DFT results

crystal; space group; case; method; result
Ni9In2GaN3 (nickel indium gallium nitride); P-3m1, no. 164; -; PBEsol+DMFT; "maximum PM-phase persistent d-shell moment 0.046 μB; largest instantaneous d-electron local moment 1.027 μB; quasi-particle mass in units of the bare band mass 1.319"
intermetallic CoPd4Zn; P4/mmm, no. 123; pressure: 3 GPa; PBEsol+DMFT; "maximum PM-phase persistent d-shell moment 1.872 μB; largest instantaneous d-electron local moment 1.979 μB"
CuMnO2 (copper manganese oxide); P-1, no. 2; -1% strain applied along the [100] axis; PBEsol+DMFT; "maximum PM-phase persistent d-shell moment 3.908 μB; largest instantaneous d-electron local moment 3.984 μB"
intermetallic FePd2Au; R-3m, no. 166; -; PBEsol+DMFT; "maximum PM-phase persistent d-shell moment 2.830 μB; largest instantaneous d-electron local moment 2.952 μB"
Ba2IrRhAs2F2; P-4m2, no. 115; -; PBEsol+DMFT; "maximum PM-phase persistent d-shell moment 0.122 μB; largest instantaneous d-electron local moment 1.094 μB; quasi-particle mass in units of the bare band mass 1.042"
intermetallic CoPd5; Cmmm, no. 65; -; PBEsol+DMFT; "maximum PM-phase persistent d-shell moment 1.925 μB; largest instantaneous d-electron local moment 2.010 μB"
FeCo9Pt2; P3m1; -; PBEsol+DMFT; "maximum PM-phase persistent d-shell moment 2.034 μB; largest instantaneous d-electron local moment 2.509 μB"
ZnNiO2; Pmmm; -; PBEsol+DMFT; "maximum PM-phase persistent d-shell moment 1.888 μB; largest instantaneous d-electron local moment 1.916 μB"
Mn2AlGa; P4/mmm; on the lattice of Mn2CuGa; PBEsol+DMFT; "maximum PM-phase persistent d-shell moment 2.303 μB; largest instantaneous d-electron local moment 2.798 μB"
intermetallic MnNiGa2; P4/mmm, no. 123; -; PBEsol+DMFT; "maximum PM-phase persistent d-shell moment 2.355 μB; largest instantaneous d-electron local moment 2.845 μB"
FeNi2Ga; P4/mmm; at 2.5 GPa; PBEsol+DMFT; "maximum PM-phase persistent d-shell moment 2.064 μB; largest instantaneous d-electron local moment 2.421 μB"
SrCuO6I; P-31c, no. 163; (0001)-plane biaxial strain: -3%, cell clamped out of plane; PBEsol+DMFT; "maximum PM-phase persistent d-shell moment 1.525 μB; largest instantaneous d-electron local moment 1.624 μB"